First-principles data

| crystal | case | functional | remark | result |
|---|---|---|---|---|
| otherwise H-covered Si(110) | gain peak (mostly the symmetric C-H stretch of CH3 bonded to Si) in the infrared difference spectrum (after less before, reacting groups only, field normal to the surface, 20 cm-1 line width) of the step SiH3CH3(g) → SiH2CH3* + H* (at two bonded surface atoms (bare Si and bare Si)), 1.3 nm² cell | r²SCAN+rVV10 | the product may have lower forms | harmonic frequency 3021 cm-1 |
| bond-breaking step that turns adsorbed Hf(NH)Br into adsorbed Hf(NH) plus bromine adatom on Hf/N-terminated HfN(100) | - | r²SCAN+rVV10//rev-vdW-DF2 | the same calculation in rev-vdW-DF2 missed its lab check; the program warned about an electronic state | forward activation barrier from the adsorbed reactant 0.91 eV |
| amorphous SiO2 with 4.1 Si-CH3 groups/nm² | (cyclopentadienyl)tris(dimethylamido)hafnium adsorbed, 1.45 nm² cell | HSE06-D3(BJ)//r²SCAN+rVV10 | not checked against measurements; one patch of a glass that a learned potential made; the slab may have a lower form | adsorption energy of the intact molecule, negative when bound -0.90 eV |
| bare TiN(100) | inhibitor layer of pivalic acid (bound by tBuCOOH → C5H9O2* + ½ H2), 1.78 nm² cell | RPBE//r²SCAN+rVV10 | r2SCAN+rVV10 missed its lab check on layers' densities and losses; its electronic state is in doubt | stepwise reaction energy per added molecule for a coverage increase from 3.4 to 3.9 molecules/nm² 2.43 eV; stepwise reaction energy per added molecule for a coverage increase from 3.9 to 4.5 molecules/nm² 3.94 eV |